Calculated properties

rhombohedral ordered Mg0.5Zn0.5O (R-3m), R-3m order with 12% unlike pairs by rigid-ion Morse (force field) → energy relative to the R-3m order with 25% unlike pairs 0.119 meV/atom